Calculated properties

| compound | symmetry | case | theory | remark | result |
|---|---|---|---|---|---|
| rutile tin(IV) oxide | - | iron at the tin position (Fe_Sn), charge +1, spin 3/2, about D2h symmetry, nucleus: O with 1 Fe at 1.93 Å and 2 Sn at 2.12 Å, 1.93 Å from the atom with the most spin, mean of 2 alike | r2SCAN on HSE06 geometries | the ground state is unsure | net unpaired spin inside the atomic Voronoi polyhedron 0.013 electrons |
| hexagonal Co (cobalt metal) | P6_3/mmc | In_Co at a basal <a>-type edge dislocation, slip vector 1/3⟨11-20⟩, slip plane (0001), line sense along ⟨1-100⟩, linear defect density 1 per 8.7 Å | RPBE | the same calculation in r2SCAN missed its lab check in other metals | defect–dislocation interaction energy, with attraction counted as positive 0.70 eV |
| tellurantimony (diantimony tritelluride) | - | boron interstitial defect (B_i), growth conditions chosen to minimise the dopant's formation energy, B chemical potential 0 eV referenced to the element | r2SCAN+rVV10 with HSE06 band edges | an unsure finite-size correction; a lower state may be missing; not checked against measurements | E_f(q = +3, EF = E_VBM) 1.86 eV; E_f(q = +2, EF = E_VBM) 1.98 eV; E_f(q = +1, EF = E_VBM) 2.03 eV; formation energy with the Fermi level at midgap 2.24 eV |
| adsorbed PF3 on the Ni-terminated (100) surface of δ-Ni2Si (axis setting b < a < c) | - | surface cell area 1.05 nm² | RPBE//rev-vdW-DF2 | not checked against measurements | adsorption energy per adsorbate averaged over the adlayer, 1.0 per square nanometre, negative if bound -1.16 eV; adsorption energy per adsorbate averaged over the adlayer, 1.9 per square nanometre, negative if bound -1.11 eV; adsorption energy per adsorbate averaged over the adlayer, 2.9 per square nanometre, negative if bound -1.07 eV; adsorption energy per adsorbate averaged over the adlayer, 3.8 per square nanometre, negative if bound -0.99 eV; adsorption energy per adsorbate averaged over the adlayer, 4.8 per square nanometre, negative if bound -0.74 eV; adsorption energy per adsorbate averaged over the adlayer, 5.7 per square nanometre, negative if bound -0.51 eV |
| a-In-Zn-O (cation ratio In:Zn = 1:3) | - | Zn atom (bonded to 4 O at 1.89 to 2.04 Å) (the lower in coupling of 2 such), quenched structure 3, no defects | DFT-r2SCAN | such values missed their lab check; a learned potential made the glass | ⁶⁷Zn NMR quadrupolar coupling parameter C_Q -25.9 MHz; ηQ 0.39 |
| amorphous Al2O3 film on amorphous Si3N4 | - | N atom (bonded to 2 Si at 1.70 to 1.71 Å and 1 Al at 1.82 Å; 1.5 Å into the amorphous Si3N4 from the interface) in a stack | PBEsol ΔSCF on HSE06 geometries | atoms' shifts narrowly missed their lab check; one small model of the interface | ΔBE(N 1s) vs. the amorphous Si3N4 interior mean 0.03 eV; N 1s binding-energy shift in the initial-state approximation, referenced to the mean line inside the amorphous Si3N4 layer 0.12 eV; final-state contribution to the N 1s core-level shift relative to the mean line inside the amorphous Si3N4 -0.09 eV |
| fcc Cu(111) / L12 Zr3Al(111) junction | - | stacking from bottom to top, 19:3 coincidence cell, strain ≤ 1.4%, close-packed rows rotated by 7° from one crystal to the next | PBEsol + Landauer transport | the same calculation in r2SCAN missed its lab check on sharp joins of pure metals; an idealized interface | resistance–area product (RA) 1.66 fΩ m²; average reflection probability R for electrons incident from the lower Cu side 71.8 %; R̄ (incident from the upper Zr3Al) 32.9 %; G/A (Landauer) 0.3158 ×10¹⁵ S/m² |
| gaseous RhO3 | - | name: rhodium trioxide | ωB97X-D3(BJ) | - | net Hirshfeld charge on the Rh atom 0.71 e; lowest O Hirshfeld atomic charge -0.24 e; maximum Hirshfeld atomic charge q_max(O) -0.23 e; spin population (Hirshfeld) of the rhodium atom 0.26; minimum Hirshfeld atomic spin population ρs(O) -0.56; highest Hirshfeld spin population among the oxygen atoms 0.65 |
| electron-impact dissociative attachment of As(O)H2 gas forming AsH2 and O⁻ | - | - | r2SCAN-D4//ωB97X-D3(BJ) | not checked against measurements | reaction threshold energy from thermochemistry at 0 K 1.99 eV |
| AlN(10-10), with one NH2 on each top Al and one H on each top N | - | etch step *Al + *NH2 + HF(g) → *Al-F + NH3(g) (HF turning NH2 into NH3), 0.93 nm² cell | HSE06-D3(BJ)//r2SCAN+rVV10 | the saddle covers only a later part of the step | computed thin-slab energy gap at the reaction saddle point, taking surface states into account 4.74 eV |
| lone copper adatom on suspended monolayer 1H-TaS2 with one oxygen dopant replacing an S atom of the upper face | - | at the energy maximum along the penetration reaction coordinate | rev-vdW-DF2 | - | r_min(Cu–Ta) 2.48 Å; deformation energy, E_def, of the 2D sheet 2.88 eV |
| β-trisilicon tetranitride | - | germanium at the silicon position (Ge_Si), charge -1, spin 1/2, about Cs symmetry, nucleus: Si with 4 N at 1.73 to 1.74 Å, 4.51 Å from the atom with the most spin | PBEsol on HSE06 geometries | this charge is never the stable one | net unpaired spin inside the atomic Voronoi polyhedron 0.005 electrons |
| the gas-phase dissociation TaCl2Br3⁺ (rearranged) → TaCl2Br2⁺ + Br | - | - | ωB97M-V//ωB97X-D3(BJ) | not checked against measurements | energy of dissociation at 0 K 0.42 eV |
| nitrogen incorporated in place of oxygen in an amorphous In-Ga-O network (In-to-Ga ratio of 3 to 1) | - | on a threefold-coordinated O site with Ga (1.93, 1.93 Å) and In (2.13 Å) neighbors in the pristine host | DD-PBE0 | a learned potential made the glass; not checked against measurements, and a related check on crystals missed; a single hole may be bound too weakly; one site in one model | (0/+) thermodynamic transition level below the conduction band edge 0.42 eV; (-/0) thermodynamic transition level below the conduction band edge 0.95 eV; (0/+) thermodynamic transition level above the valence band edge 2.59 eV; (-/0) thermodynamic transition level above the valence band edge 2.05 eV |
| bare WC(0001), ending in W | - | etch step ClF3(g) → Cl (on 3 W) + 3 F (each on 3 W) (ClF3 breaking its Cl-F bond), 0.88 nm² surface cell | r2SCAN+rVV10 | - | zero-point energy correction to the reaction energy, from separated reactants to product 0.02 eV |
| clean copper (111) surface | - | reaction Ru(EtCp)2 → Ru(EtCp)* + EtCp* (Ru(EtCp)2 = bis(ethylcyclopentadienyl)ruthenium) at a full inhibitor layer of aniline (bound by aniline → C6H6N* + ½ H2; 5.4 per nm²), 1.48 nm² supercell | optB88-vdW//r2SCAN+rVV10 | not checked against measurements; a surface atom is drawn up, over an unknown barrier; from a constrained structure, not a true saddle | transition-state energy referenced to the reactants at infinite separation 2.79 eV; activation energy Ea referenced to the adsorbed state 3.42 eV; inhibitor-induced shift in transition-state energy (inhibited minus uninhibited surface, each at its best site) 3.02 eV |
| θ-CuAl2 (101)[010] STGB with interstitial B | - | solute coverage of 1.08 nm⁻² | DFT-r2SCAN | not checked against measurements; a lower structure of the clean boundary exists | most-stable-site segregation energy, bulk CuAl2 same-site reference, negative when bound -0.39 eV |
| cubic BAs (boron monoarsenide) | F-43m | (110) antiphase boundary, offset in-plane from the ideal structure, free-hole density nh = 10×10²⁰/cm³ | DFT-r2SCAN | - | dilatation normal to the fault plane 0.005 Å |
| interstitial Al atom in borosilicate glass with a B:Si ratio of 4:15 | - | total charge +1, sample mean over the set of cells | DFT-r2SCAN | the glass is a bond-switching model | Bader net charge qB of Al at the top of the migration barrier 2.41 e; total magnetisation at the diffusion saddle point 0 μB; shortest interatomic distance to Al at the migration transition state 1.68 Å; network deformation energy of the glass in the activated state of the diffusion hop 9.31 eV |
| O vacancy with added N near the amorphous SiO2/amorphous InGaZnO4 interface | - | 6.4 angstroms inside the InGaZnO4 (amorphous) from interface 1 | DFT-HSE06 | one site in one model; the glass itself may hold the carrier; includes a wider rearrangement of the stack; an unsure charge correction; this method missed its lab check | (+4/-1) charge transition level above the a-InGaZnO4 VBM 2.20 eV |
| tetragonal Al3Nb (niobium trialuminide) | I4/mmm | interstitial aluminum (Al_i), (Al-Al)_Al dumbbell interstitial, ~⟨001⟩ orientation, D0₂₂ lattice | RPBE + dilute-defect thermodynamics | not checked against measurements | effective formation energy at 300 °C in the stoichiometric crystal 3.64 eV; apparent activation energy of defect formation at 300 °C for a 0.2 at.% Al excess 3.10 eV; apparent activation energy of defect formation at 300 °C for a 0.2 at.% Nb excess 4.04 eV |
| bare monoclinic ZrO2(-111) | - | surface Zr atom (bonded to 7 O, and to O of the adsorbate; 1.5 Å below the adsorbate-free surface's top heavy atom) beside reacted H2O2 (split into HO2 (on Zr) and H (on O)), coverage 0.75 per nm² | HSE06 ΔSCF on r2SCAN+rVV10 geometries | its lab check passed, but had no case like this; other products may be lower; less sure for a transition metal in a compound | Zr 3d5/2 relative binding energy (substrate line set to zero) 0.14 eV |
| gaseous ZrCl(NH2)⁻ | - | anion of: amidochlorozirconium | ωB97M-V//ωB97X-D3(BJ) | - | lowest-energy spin multiplicity 2 |
| bare Si(100) p(2×2) surface with tilted dimers | - | Si atom (bonded to 2 C and 2 Cl) of intact adsorbed SiMe2Cl2, surface coverage 0.85 nm⁻² | HSE06 ΔSCF on r2SCAN+rVV10 geometries | its lab check passed, but had no case like this; at best metastable, as a reacted form is lower; less sure, as electrons probably drifted into a level that the hole pulls down | Si 2p3/2 binding energy (referenced to the vacuum level of the adsorbate-free surface, calibrated to one measured line) 107.79 eV; Si 2p3/2 relative binding energy (substrate line set to zero) 3.49 eV |